crystal  system  method  reverse activation barrier from the separately adsorbed products [eV]  energy of the transition state relative to the gas-phase reactant [eV]
SiH3Cl* → SiH2Cl* + H* on Co/Si-terminated CoSi(100) with 1.3 iPr-amd per nm²  1.56 nm² cell, iPr-amd: N,N'-diisopropylacetamidinate  RPBE//rev-vdW-DF2  0.66  -0.07